DFT results

We ran vdW-DF-cx on tetragonal scandium orthotantalate (ScTaO4) (I-4m2) and found that its hole eff. mass (directional harmonic avg.) is 1.960 m_e. We ran r2SCAN on Ca3SbIBr2 (P4/mmm) and found that its hole eff. mass (directional harmonic avg.) is 0.351 m_e. When rhombohedral In5Al3P8 (indium aluminum phosphide) (R3m) is calculated with PBEsol, the hole eff. mass (directional harmonic avg.) is 0.255 m_e, the Voigt–Reuss–Hill shear modulus is 36.20 GPa, the Young's modulus (Voigt–Reuss–Hill average) is 93.26 GPa, the elastic stiffness constant C11 is 128.3 GPa and the elastic stiffness constant C12 is 49.02 GPa. When monoclinic Li2BiAsO6 (C2) is calculated with r2SCAN (remark: doubtful), the hole eff. mass (directional harmonic avg.) is 3.038 m_e. When Ba4Cd2BiAsSb2 (Pm) is calculated with r2SCAN, the hole eff. mass (directional harmonic avg.) is 0.359 m_e. When hexagonal lanthanum lutetium oxide (LaLuO3) (P63/mmc) is calculated with r2SCAN (remark: doubtful), the hole eff. mass (directional harmonic avg.) is 2.658 m_e. When hexagonal K2HfH6 (potassium hafnium hydride) (P-62m) is calculated with BLYP, the hole eff. mass (directional harmonic avg.) is 2.584 m_e, the Voigt–Reuss–Hill shear modulus is 21.97 GPa, the Young's modulus (Voigt–Reuss–Hill average) is 54.51 GPa, the elastic stiffness constant C11 is 63.63 GPa and the elastic stiffness constant C12 is 20.95 GPa. When MgLi2SnSe3Te (Cm) is calculated with r2SCAN (remark: doubtful: two programs disagree under PBEsol), the hole eff. mass (directional harmonic avg.) is 0.993 m_e. We ran vdW-DF-cx on rhombohedral Sr2AsBr (R-3m) and found that its hole eff. mass (directional harmonic avg.) is 0.562 m_e. We ran r²SCAN+rVV10+SOC on monoclinic CsRbCu4V2S8 (Pm) (remark: doubtful) and found that its hole eff. mass (directional harmonic avg.) is 1.239 m_e. We ran LDA on Ca2Zn4S5Se (P3m1) and found that its hole eff. mass (directional harmonic avg.) is 0.435 m_e. We ran r2SCAN on tetragonal Mg2PbGeP4 (I-4) and found that its hole eff. mass (directional harmonic avg.) is 0.400 m_e. When K2TlAsBr6 (R3) is calculated with LDA, the hole eff. mass (directional harmonic avg.) is 0.238 m_e. When triclinic In4AlGaP4Sb2 (P1) is calculated with r²SCAN+SOC (remark: doubtful), the hole eff. mass (directional harmonic avg.) is 0.135 m_e. We ran PBEsol+D3(BJ) on trigonal LaPbSbO6 (P312) (remark: doubtful) and found that its hole eff. mass (directional harmonic avg.) is 2.924 m_e. When orthorhombic Cd2Zn2SSe3 (Amm2) is calculated with r2SCAN, the hole eff. mass (directional harmonic avg.) is 0.287 m_e. We ran LDA+U on monoclinic MgZn3Se2Te2 (C2) and found that its hole eff. mass (directional harmonic avg.) is 0.303 m_e. When monoclinic Cu2B2SSe3 (C2) is calculated with r2SCAN, the hole eff. mass (directional harmonic avg.) is 0.389 m_e. When orthorhombic Cs2TaNbO6 (cesium tantalum niobium oxide) (Amm2) is calculated with PBEsol, the hole eff. mass (directional harmonic avg.) is 1.847 m_e. When cubic NbRhGe (niobium rhodium germanide) (F-43m) is calculated with PBEsol, the hole eff. mass (directional harmonic avg.) is 0.403 m_e, the Voigt–Reuss–Hill shear modulus is 74.78 GPa, the Young's modulus (Voigt–Reuss–Hill average) is 198.6 GPa, the elastic stiffness constant C11 is 265.7 GPa and the elastic stiffness constant C12 is 156.0 GPa. When hexagonal SrSn3O4 (strontium tin oxide) (P-62c) is calculated with PBEsol, the hole eff. mass (directional harmonic avg.) is 0.843 m_e, the Voigt–Reuss–Hill shear modulus is 22.00 GPa, the Young's modulus (Voigt–Reuss–Hill average) is 56.78 GPa, the elastic stiffness constant C11 is 59.26 GPa and the elastic stiffness constant C12 is 39.13 GPa. When rhombohedral CaSnTe2 (calcium tin telluride) (R-3m) is calculated with rSCAN, the hole eff. mass (directional harmonic avg.) is 0.242 m_e. When tetragonal Mg2CdHgSe4 (magnesium cadmium mercury selenide) (I-4) is calculated with r2SCAN, the hole eff. mass (directional harmonic avg.) is 0.386 m_e, the maximum phonon frequency at Γ (simulation cell) is 290.1 cm-1 and the energy relative to the composition-weighted average of MgHgSe2 and MgCdSe2 in their I-42d forms is 0.399 meV atom⁻¹. When monoclinic Cd3In3P3SeS2 (Cm) is calculated with HISS, the hole eff. mass (directional harmonic avg.) is 0.242 m_e, the Voigt–Reuss–Hill shear modulus is 28.86 GPa, the Young's modulus (Voigt–Reuss–Hill average) is 75.87 GPa, the maximum phonon frequency at Γ (simulation cell) is 364.6 cm-1, the energy relative to the composition-weighted average of CdInPS and CdInPSe in their R3m forms is 0.066 meV atom⁻¹ and the Poisson's ratio (Hill) is 0.315. When cubic Rb2NaAlH6 (rubidium sodium aluminum hydride) (Fm-3m) is calculated with PBEsol, the hole eff. mass (directional harmonic avg.) is 0.913 m_e, the Voigt–Reuss–Hill shear modulus is 22.57 GPa, the Young's modulus (Voigt–Reuss–Hill average) is 53.38 GPa, the elastic stiffness constant C11 is 51.75 GPa, the elastic stiffness constant C12 is 16.17 GPa and the elastic stiffness constant C44 is 26.46 GPa. When tetragonal CdAt2 (I-42d) is calculated with PBEsol, the hole eff. mass (directional harmonic avg.) is 0.381 m_e, the Voigt–Reuss–Hill shear modulus is 5.04 GPa, the Young's modulus (Voigt–Reuss–Hill average) is 12.83 GPa, the elastic stiffness constant C11 is 12.95 GPa, the elastic stiffness constant C12 is 5.82 GPa and the elastic stiffness constant C13 is 8.41 GPa. We ran r²SCAN+rVV10 on monoclinic TlCdFBr2 (P21/m) (remark: doubtful) and found that its hole eff. mass (directional harmonic avg.) is 1.331 m_e. When cubic NaAg3ZrSe4 (sodium silver zirconium selenide) (P-43m) is calculated with SCAN, the hole eff. mass (directional harmonic avg.) is 0.639 m_e. When orthorhombic calcium thioaluminate (CaAl2S4) (Cccm) is calculated with MN15-L (remark: doubtful), the hole eff. mass (directional harmonic avg.) is 0.837 m_e. When tetragonal CsRb2TlCl4 (cesium rubidium thallium chloride) (I4/mmm) is calculated with r²SCAN+D3(BJ)-ATM, the hole eff. mass (directional harmonic avg.) is 0.728 m_e and the maximum phonon frequency at Γ (simulation cell) is 154.3 cm-1. We ran mBEEF on Sr4BaTe5 (I4/mmm) and found that its hole eff. mass (directional harmonic avg.) is 0.447 m_e. We ran SCAN+rVV10 on tetragonal AlGaSe5 (aluminum gallium selenide) (I-4) (remark: doubtful) and found that its hole eff. mass (directional harmonic avg.) is 0.620 m_e.